Q: What does rev-vdW-DF2 give for the reaction ZrF4* + Al* → ZrF3* + AlF* on Al-terminated D023-ZrAl3(110) (remark: this method missed its lab check; the saddle is only one stage's, and another may be higher; DFT didn't follow the whole path)?
A: The activation energy relative to the separately adsorbed reactants is 1.27 eV.

Q: What does optB88-vdW//rev-vdW-DF2 give for the reaction Ir(cod)(Cp)* + O* → Ir(cyclo[CCHCHCHCH])(cod)* + OH* on Ir(111) precovered with 7.4 O per nm² (1.61 nm² cell, cod: 1,5-cyclooctadiene) (remark: the same calculation in rev-vdW-DF2 missed its lab check on clean surfaces' barriers; a lower path, on which other bonds change too, may exist)?
A: The activation energy relative to the separately adsorbed reactants is 0.75 eV.